Computed values

compound & system & functional & remark & result \\
\hline
fluorinated (001) surface of monoclinic HfO$_2$ with a bridging F coverage of 7.6 nm⁻² & F atom (bonded to Mo, and to Hf of the surface; one of 3 alike) of intact adsorbed MoF6, adsorbed at a surface density of 0.95 × 10¹⁴ per cm² & PBEsol ΔSCF on r2SCAN+rVV10 geometries & not checked against measurements; one of several forms of this termination; the surface is metastable, as it has a lower form; partly dissociated, with a bond stretched by over 18%; at best metastable, as a reacted form is lower & F 1s XPS chemical shift referenced to the F atom bonded to Mo in the free MoF$_6$ molecule -2.10 eV \\
bare (111)-oriented copper surface & F atom (bonded to Si; one of 3 alike) of intact adsorbed SiF3, adsorbed at a surface density of 1.14 × 10¹⁴ per cm² & PBEsol ΔSCF on r2SCAN+rVV10 geometries & not checked against measurements & F 1s binding energy shift relative to F bonded to H in gas-phase HF (work function of the adsorbate-free surface added) -3.93 eV \\
TiN(111), with a full layer of O in the places of the next N, and H on one O in three & F atom (bonded to C; one of 2 alike) of intact adsorbed CF2, coverage 1.08 per nm² & RPBE ΔSCF on r2SCAN+rVV10 geometries & not checked against measurements; an idealized termination; at best metastable, as a reacted form is lower & F 1s binding energy shift relative to F bonded to C in gas-phase CF$_2$ (work function of the adsorbate-free surface added) -5.25 eV \\
(100)-oriented Si$_{0.5}$Ge$_{0.5}$ in the 2×1 dimer reconstruction with one chemisorbed H at every dimer atom & F atom (in C4F6; bonded to C; F-C 1.34 Å; one of 3 alike) of reacted hexafluorobutadiene (inserted into a surface Ge-Si bond), adsorbed at a surface density of 0.82 × 10¹⁴ per cm² & PBEsol ΔSCF on r2SCAN+rVV10 geometries & not checked against measurements; one random arrangement of the alloy; other products may be lower & core-level F 1s binding-energy shift (relative to F bonded to C in gaseous C4F6, a weighted mean over 6 such atoms) -2.06 eV \\
a-Al$_2$O$_3$ with OH coverage of 7.2 nm⁻² & F atom (in a molecule with no bond to the surface; bonded to C; one of 8 alike) of intact adsorbed octafluorocyclobutane, adsorbed at a surface density of 0.90 × 10¹⁴ per cm² & HSE06 ΔSCF on r2SCAN+rVV10 geometries & not checked against measurements; one small patch, and a learned potential made the glass; the surface is metastable, as it has a lower form; a bond of the surface opens & F 1s XPS chemical shift referenced to the F atom bonded to C in the free C$_4$F$_8$ molecule -1.34 eV \\
(2×1)-reconstructed Si(100) surface with one Si–NH$_2$ and one Si–H per dimer, all Si–NH$_2$ on the same side of the row & F atom (bonded to B; one of 3 alike) of intact adsorbed BF3, adsorbed at a surface density of 0.85 × 10¹⁴ per cm² & PBEsol ΔSCF on r2SCAN+rVV10 geometries & not checked against measurements & F 1s XPS chemical shift referenced to the F atom bonded to B in the free BF$_3$ molecule -4.78 eV \\
bare θ-TaN(0001), ending in Ta & F atom (bonded to 3 Ta of the surface; one of 2 alike) of reacted MoF6 (split into F4Mo (on Ta) and 2 × F (on Ta)), coverage 1.12 per nm² & r2SCAN ΔSCF on r2SCAN+rVV10 geometries & not checked against measurements; the surface is metastable, as it has a lower form; other products may be lower & F 1s binding energy shift relative to F bonded to Mo in gas-phase MoF$_6$ (work function of the adsorbate-free surface added) -2.21 eV; F 1s BE shift, initial-state part (adsorbate-free surface WF added, reference: F bonded to Mo in gas-phase MoF$_6$) 0.44 eV; F 1s BE shift due to final-state effects, referenced to F bound to Mo in MoF$_6$ vapor (WF of the adsorbate-free surface added to the BE) -2.65 eV \\
clean h-La$_2$O$_3$(0001) surface & F atom (bonded to Mo, and to La of the surface) of intact adsorbed MoF6, adsorbed at a surface density of 0.83 × 10¹⁴ per cm² & PBEsol ΔSCF on r2SCAN+rVV10 geometries & not checked against measurements; partly dissociated, with a bond stretched by over 18%; at best metastable, as a reacted form is lower; a bond of the surface opens; a little less sure, as it converged slowly & F 1s XPS chemical shift referenced to the F atom bonded to Mo in the free MoF$_6$ molecule -3.91 eV \\
germanium-I & F-Bi pair ($\mathrm{F_{i}}$–$\mathrm{Bi_{Ge}}$), at the measured lattice, charge 0, atom: F with 4 Ge at 1.94 to 2.51 Å, part of the defect & HSE06 ΔSCF on r2SCAN geometries & such values missed their lab check, which had only other elements; one k-point can split like atoms by about 0.3 eV & F 1s core-level shift with respect to the fluorine interstitial in the -1 charge state 1.35 eV \\
(0001) face of ruthenium with 25% of its hcp hollows filled by oxygen in a 2×2 superstructure & F atom (bonded to Ta, and to Ru of the surface) of intact adsorbed TaF5, adsorbed at a surface density of 0.99 × 10¹⁴ per cm² & RPBE ΔSCF on r2SCAN+rVV10 geometries & not checked against measurements & ΔE$_B$(F 1s) + Φ(adsorbate-free surface), relative to the average over 5 F bonded to Ta in gaseous TaF$_5$ -3.40 eV \\